Simulation summary

compound & space group & case & theory & DOS within ~0.2 eV of E$_F$ [states/eV per atom] \\
\hline
HfNbPd & P4/nmm & (1 0 0) surface, 5.1 Å film & DFT-PBEsol & 1.064 \\